First-principles data

ScBiAl₂O₆ [R3] by PET-OMat-S (machine-learned potential) => volume 11 Å³ per atom
mikasaite (Fe₂S₃O₁₂), +2% equibiaxial strain in (0001), other strain components zero by PBEsol => largest spin moment on one atom 4.048 μB, energy relative to the unstrained cell 2.070 meV/atom, mean in-plane stress, positive in tension 1.781 GPa; vs expt.: unstrained Fe2S3O12 (monoclinic, P21/c): ordered moment = 4.52 μB (for Fe, neutron diffraction)
AlNbO₄ [P4̄m2] by GW (G0W0@PBE) => calculated smallest direct gap 3.376 eV
Mn2ZrTiO6 [R3], +2.4% biaxial strain in the (0001) plane by MACE-MPA-0 (machine-learned potential) (remark: not the ground state) => energy relative to the unstrained cell 13.57 meV/atom, mean in-plane stress, positive in tension 7.380 GPa